Q: What does r²SCAN + Landauer transport give for solute chlorine at the asymmetric Σ75 (3 -4 0)/(2 -11 10) interface between two body-centred cubic molybdenum grains misoriented by 52.2° (lowest configuration found in the search, areal density 1.34 solute atoms/nm²) (remark: this method missed its lab check on pure metals' clean boundaries; the solute changed the boundary's structure; a lower structure may exist)?
A: The change in specific resistance relative to the clean grain boundary is 0.050 fΩ m², the specific resistance is 0.995 fΩ m², the electron reflection coefficient R (mean), (3 -4 0) side incidence is 54.3 %, the electron reflection coefficient R (mean), (2 -11 10) side incidence is 53.6 % and the Landauer conductance divided by cross-sectional area is 0.5424 ×10¹⁵ S/m².

Q: What does PBEsol + Landauer transport give for the N impurity in the coherent twin boundary (Σ3 [1-10](111) symmetric tilt) of FCC Cu (interstitial segregant, 1.51 atoms/nm² of boundary) (remark: the same calculation in r2SCAN missed its lab check on pure metals' clean boundaries; may not be converged)?
A: The change in specific resistance relative to the clean grain boundary is 0.234 fΩ m², the specific resistance is 0.260 fΩ m², the average electron reflection coefficient is 22.5 % and the Landauer conductance divided by cross-sectional area is 0.8634 ×10¹⁵ S/m².

Task: estimate the r²SCAN + Landauer transport result for an C guest atom in an interstitial hole of the asymmetric 70° (10 -6 -4 1)/(8 -6 -2 -9) grain boundary of A3 (hcp) Ru (number 3 of 94 candidate sites, most stable first, ranked by a machine-learned force field, solute areal density 0.99 nm⁻²) (remark: this method missed its lab check on pure metals' clean boundaries).
Answer: change in specific resistance relative to the clean grain boundary 0.005 fΩ m², specific resistance 0.765 fΩ m², electron reflection coefficient R (mean), (10 -6 -4 1) side incidence 51.8 %, electron reflection coefficient R (mean), (8 -6 -2 -9) side incidence 57.6 % and Landauer conductance divided by cross-sectional area 0.7150 ×10¹⁵ S/m²

Q: What does LDA + Landauer transport give for Co substituting for Al at the Σ5 (310)[001] symmetric tilt grain boundary in CsCl-type NiAl (3.86 solute atoms per nm²) (remark: the same calculation in r2SCAN missed its lab check on pure metals' clean boundaries; the functionals differ widely on the added resistance; what a magnetic solute adds depends strongly on the functional; may not be converged)?
A: The change in specific resistance relative to the clean grain boundary is 0.128 fΩ m², the specific resistance is 0.678 fΩ m², the average electron reflection coefficient is 40.6 % and the Landauer conductance divided by cross-sectional area is 0.5987 ×10¹⁵ S/m².